First-principles data

ωB97X-D3(BJ) run on gaseous ZrCpCl, name: chloro(cyclopentadienyl)zirconium finished: zero-point energy correction = 2.307 eV
optB88-vdW//rev-vdW-DF2 run on reaction 3 Ir(acac)3(g) + 10 SiH3Cl(g) → Ir3Si5(s) + 9/2 CH3CHCH2(g) + 5 SiCl2(g) + 9 CH2CO(g) + 9/2 C2H4(g) + 9/2 CO2(g) + 15 H2(g), acac: acetylacetonate (remark: this method missed its lab check, putting depositions too far uphill) finished: electronic energy change of the reaction, ΔE = 16.87 eV, ΔG_rxn (200 °C, each gas at 1 bar) = -6.81 eV, ΔG_rxn (300 °C, each gas at 1 bar) = -11.21 eV, ΔG_rxn (400 °C, each gas at 1 bar) = -15.59 eV
HSE06 + one-dimensional multiphonon theory run on 4H-SiC, C monovacancy (VC), at a cubic (k) C lattice site, total spin moment 0 μB in the 0 charge state and 1 μB in the -1 charge state (remark: one charge is never the lowest (negative U); the carrier changes its orbital on the way; from an extrapolated curve; such values missed their lab check badly, and real capture can be far faster) finished: electron trapping cross-section at 300 K, direct multiphonon mechanism, trap charge 0 before capture = 7.9e-17 cm², electron trapping cross-section at 150 K, direct multiphonon mechanism, trap charge 0 before capture = 1.2e-16 cm², electron trapping cross-section at 450 K, direct multiphonon mechanism, trap charge 0 before capture = 6e-17 cm², nonradiative electron capture coefficient at 300 K, direct multiphonon emission, for a center initially in charge state 0 = 1.5e-09 cm³/s, apparent activation energy for thermally activated electron capture, from σ_n(T) near 300 K, capture at charge 0 = -0.02 eV
harmonic transition-state theory on optB88-vdW//rev-vdW-DF2 run on Br atom transfer from adsorbed SiBr₂I₂ to the Si-terminated C54-TiSi₂(111) surface, leaving SiBrI₂* (remark: the same calculation in rev-vdW-DF2 missed its lab check on barriers; the path may rise further; only an estimate, as no saddle converged; further bonds break past the saddle) finished: 200 °C forward rate constant, log10(k/s⁻¹) = 10.0, 300 °C forward rate constant, log10(k/s⁻¹) = 10.5, 400 °C forward rate constant, log10(k/s⁻¹) = 10.9, log10 of the backward rate constant in site⁻¹ s⁻¹ at 300 °C and unit coverages = 0.9, base-10 logarithm of the reactive sticking coefficient at 300 °C = -0.8